(010) surface of α-MoO3 with 1.5 HBr per nm² adsorbed on the clean surface, 1.29 nm² cell; HSE06//r²SCAN+rVV10 (remark: the slab may be too thin); valence band maximum of the slab's upper half relative to vacuum: -8.29 eV; CBM of the slab's upper half vs. vacuum: -6.34 eV
previously adsorbate-free (110) face of rutile-structure GeO2 in which 2 chlorine atoms take the place of each of 2.8 oxygen atoms per nm², 1.07 nm² cell; r²SCAN+rVV10 (remark: sensitive to the slab's thickness); valence band maximum of the slab's upper half relative to vacuum: -8.02 eV; CBM of the slab's upper half vs. vacuum: -5.24 eV
initially bare β-Si3N4(10-10), after adsorbing 6.0 H per nm², 1.32 nm² cell; r²SCAN+rVV10 (remark: a rebuilt layer, which a real surface needn't reach); valence band maximum of the slab's upper half relative to vacuum: -5.28 eV; CBM of the slab's upper half vs. vacuum: -1.88 eV
GaN(0001) surface precovered with 3/4 ML NH2 and 1/4 ML NH3 atop Ga, with 1.0 HCl per nm² then adsorbed, 1.05 nm² cell; r²SCAN+rVV10 (remark: a rebuilt layer, which a real surface needn't reach; the polar slab has an unscreened field); valence band maximum of the slab's upper half relative to vacuum: -5.82 eV; CBM of the slab's upper half vs. vacuum: -2.36 eV
initially bare rutile SnO2(110), after replacing 1.6 O per nm² by 2 Br each, 1.29 nm² cell; HSE06//r²SCAN+rVV10 (remark: sensitive to the slab's thickness); valence band maximum of the slab's upper half relative to vacuum: -7.87 eV; CBM of the slab's upper half vs. vacuum: -5.61 eV
GaAs (110) surface, bare before adsorption, with 1.5 × 10¹⁴ H atoms/cm² adsorbed, 1.35 nm² cell; HSE06//r²SCAN+rVV10 (remark: r2SCAN+rVV10 missed its lab check on level shifts); valence band maximum of the slab's upper half relative to vacuum: -5.30 eV; CBM of the slab's upper half vs. vacuum: -3.83 eV
hexagonal La2O3 (0001), bare before modification, with 5.8 O/nm² substituted by 2 Br each, 1.20 nm² cell; HSE06//r²SCAN+rVV10 (remark: a rebuilt layer, which a real surface needn't reach); valence band maximum of the slab's upper half relative to vacuum: -7.80 eV; CBM of the slab's upper half vs. vacuum: -2.57 eV
initially bare anatase TiO2(001) surface at an adsorbed HCl coverage of 0.8 nm⁻², 1.28 nm² cell; r²SCAN+rVV10 (remark: a rebuilt layer, which a real surface needn't reach; the starting surface has a lower form); valence band maximum of the slab's upper half relative to vacuum: -7.44 eV; CBM of the slab's upper half vs. vacuum: -4.98 eV